{"formula": "InVCl₃", "sg": "#194", "xc": "r2SCAN+rVV10", "highest magnetic moment on any atom [μB]": 2.35, "saturation magnetisation μ_0M_s [T]": 0.00, "energy of the lowest non-ferromagnetic order relative to the ferromagnetic state [meV per magnetic atom]": -167}
{"formula": "Mg2TaWN5", "sg": "Cm", "xc": "r²SCAN", "density [g cm⁻³]": 7.92, "atomisation energy per atom [eV per atom]": 5.74}
{"formula": "rutile SnO₂", "xc": "the Wannier-Mott model (on r2SCAN's masses and permittivity)", "remark": "by the Wannier-Mott model", "theoretical exciton binding energy included in the optical gap [eV]": 0.15}
{"formula": "NaYSe₂", "sg": "#10", "xc": "r²SCAN", "mean atomic volume [A^3/atom]": 25}